Calculations on hexagonal Zr3Te4 in P63/m with r2SCAN+rVV10 yield a ΔEf of -1.08 eV atom⁻¹.